Calculated properties

We ran MACE-MPA-0 (machine-learned potential) on monoclinic ordered AlTa0.5Nb0.5O4 [P2] and found that its Hill-averaged shear modulus GH is 85.86 GPa, its modulus of elasticity (Hill average) is 224.3 GPa and its maximum phonon frequency at Γ (simulation cell) is 796.7 cm^-1.

We ran SevenNet-l3i5 (machine-learned potential) on BaGaO2F [P4/mmm] and found that its Hill-averaged shear modulus GH is 72.15 GPa, its modulus of elasticity (Hill average) is 180.2 GPa, its elastic modulus C11 is 206.2 GPa, its elastic modulus C12 is 109.6 GPa, its elastic modulus C13 is 68.00 GPa and its elastic modulus C33 is 183.4 GPa.